A sulfur–strontium defect pair (SO–SrHf) in m-hafnium(IV) oxide (charge +1, spin 1/2, on the O site with 3 Hf at a mean 2.08 Å, about C1 symmetry, nucleus: Hf with 7 O at 2.09 to 2.25 Å and 1 S at 2.57 Å, 2.57 Å from the atom with the most spin) was studied in r2SCAN on HSE06 geometries (remark: this charge is never the stable one), where its spin-up minus spin-down electron count in the atom's Voronoi cell equals 0.002 electrons.